Simulation summary

Ca3Pt8Au in R3m was studied in r2SCAN, where its average Bader charge of Ca equals 1.44 e, its average Bader charge of Pt equals -0.51 e and its average Bader charge of Au equals -0.19 e. Within r2SCAN, FrOCN in Ima2 is found to have a K_0 of 18 GPa. Within r2SCAN, the cobalt germanide CoGe4 in I4/mmm, #139 is found to have an absolute value of eQV_zz/h at the germanium nucleus of 40.5 MHz and a highest-frequency Ge NQR line of 6.69 MHz. Within r2SCAN, intermetallic La3Pd2Ag3 in Cmcm, #63 is found to have a minimum Pd–Ag interatomic distance of 2.81 angstrom, a minimum La–Ag interatomic distance of 2.99 angstrom and a minimum La–Pd interatomic distance of 3.07 angstrom. Within r2SCAN, the scandium antimonide Sc5Sb in P-62m, #189 is found to have a nearest-neighbour Sc–Sc distance of 3.05 angstrom and a minimum Sc–Sb interatomic distance of 3.12 angstrom. Within r2SCAN+rVV10, the lithium lead chloride Li2Pb3Cl8 in C2/m, #12 is found to have a minimum Li–Cl interatomic distance of 2.37 angstrom and a minimum Pb–Cl interatomic distance of 2.84 angstrom. intermetallic Ir3Ga2Al in P4/mmm, #123 was studied in r2SCAN, where its ε_2^inter(0.5 eV) equals 32, its ε_2^inter(0.75 eV) equals 29, its ε_2^inter(1 eV) equals 29, its ε_2^inter(1.25 eV) equals 23, its ε_2^inter(1.5 eV) equals 21 and its ε_2^inter(2 eV) equals 16. Within HSE06, C13H12Br2N4OPb in P-1 is found to have a theoretical energy gap of 3.06 eV. Within r2SCAN, ZrIr4Ga3 in P4/mmm is found to have a D(E_F) with spin-orbit interaction of 0.31 per eV per atom. intermetallic Ca4Mg3Cu in P4/mmm, #123 was studied in r2SCAN, where its ε_2^inter(0.5 eV) equals 33, its ε_2^inter(0.75 eV) equals 8.7, its ε_2^inter(1 eV) equals 5.3, its ε_2^inter(1.25 eV) equals 10, its ε_2^inter(1.5 eV) equals 7.9 and its ε_2^inter(2 eV) equals 7.0. Within r2SCAN+rVV10, the strontium iridium germanide SrIrGe in P4/nmm, #129 is found to have an ε_2^inter(3 eV) of 7.3 and an ε_2^inter(5 eV) of 5.0. La4Pd12Au in Im-3m was studied in r2SCAN (remark: metallic, and in good metals electrons carry most of the heat), where its bulk/shear modulus ratio equals 4.90, its longitudinal wave speed c_L equals 3.86 km/s, its transverse speed of sound equals 1.55 km/s, its average speed of sound equals 1.75 km/s, its characteristic Debye temperature Θ equals 195 K and its theoretical minimum κ_L equals 0.54 W/mK.